Simulation summary

1. Cd2MnO6Sb in C2/m, mercury atom occupying a cadmium lattice site (Hg_Cd), on 1 of 8 sublattice sites: AM05 (remark: not the ground state) net spin magnetization integrated over the cell 16 Bohr magnetons, largest atomic spin magnetic moment 3.609 Bohr magnetons
2. Al4PAsSb2 in P3m1, neutral Al vacancy (next to 3 P and 1 Sb), 32-atom cell: LDA (remark: doubtful) net spin magnetization integrated over the cell 0.219 Bohr magnetons, largest atomic spin magnetic moment 0.015 Bohr magnetons
3. AlGaN3Sc in P3m1, titanium atom occupying a scandium lattice site (Ti_Sc), on 1 of 4 sublattice sites: LDA (remark: doubtful) net spin magnetization integrated over the cell 0.000 Bohr magnetons, largest atomic spin magnetic moment 0.000 Bohr magnetons
4. AlAs3In5Sb3 in P3m1, neutral indium-on-antimony antisite (In_Sb) (site 2 of 3), 36-atom supercell: r2SCAN (remark: doubtful) net spin magnetization integrated over the cell 0.445 Bohr magnetons, largest atomic spin magnetic moment 0.070 Bohr magnetons
5. HfMgO6Y2 in P2_1/c, phosphorus atom occupying an oxygen lattice site (P_O) (site 3 of 3), on 1 of 24 sublattice sites: PBEsol net spin magnetization integrated over the cell 1 Bohr magnetons, largest atomic spin magnetic moment 0.418 Bohr magnetons
6. Al2Fe3Si3 in P-1, selenium atom occupying a silicon lattice site (Se_Si) (11-fold site), on 1 of 12 sublattice sites: r2SCAN net spin magnetization integrated over the cell 2 Bohr magnetons, largest atomic spin magnetic moment 0.743 Bohr magnetons
7. half-Heusler GePtTi, vanadium atom occupying a germanium lattice site, 25% V doping: LMBJ (remark: doubtful: the moment doesn't fit the electron count, so bands are partly filled on this k-mesh) net spin magnetization integrated over the cell 2.435 Bohr magnetons, largest atomic spin magnetic moment 1.580 Bohr magnetons
8. anhydrous phase B-type Ge5Mg14O24, neutral magnesium monovacancy (V_Mg) (site 6 of 6), 86-atom supercell: MS1 net spin magnetization integrated over the cell 1.999 Bohr magnetons, largest atomic spin magnetic moment 0.521 Bohr magnetons
9. Y2MnS4 in I41/amd, Zr substituting for Y, 1 in 8: BLYP (remark: doubtful: the moment doesn't fit the electron count, so bands are partly filled on this k-mesh) net spin magnetization integrated over the cell 19.11 Bohr magnetons, largest atomic spin magnetic moment 4.214 Bohr magnetons
10. GeN8Si3Sn2 in R3m, indium atom occupying a tin lattice site (In_Sn) (6-fold site), on 1 of 4 sublattice sites: LDA (remark: doubtful) net spin magnetization integrated over the cell 0.012 Bohr magnetons, largest atomic spin magnetic moment 0.002 Bohr magnetons
11. IrTe6I3 in R-3c, Fe substituting for Ir, 1 in 4: PBE0 net spin magnetization integrated over the cell 1 Bohr magnetons, largest atomic spin magnetic moment 1.974 Bohr magnetons
12. 2H-CuO2Sc, tungsten atom occupying a scandium lattice site (W_Sc), on 1 of 8 sublattice sites: TASK net spin magnetization integrated over the cell 3 Bohr magnetons, largest atomic spin magnetic moment 2.317 Bohr magnetons